Simulation summary

formula  case  method  remark  ¹⁷O quadrupole coupling constant (C_Q) [MHz]
low-density non-crystalline InGaZnO4 (mass density 5.24 g/cm³)  O atom (bonded to 1 In, 1 Ga and 1 Zn; 3.85 Å from the defect) at interstitial H (charge +1; as a hydroxyl; nearest metals Ga at 2.5 Å, Zn at 2.7 Å, In at 2.9 Å, Ga at 3.0 Å and In at 3.0 Å)  LAK on r²SCAN geometries  such values missed their lab check; a learned potential made the glass  4.05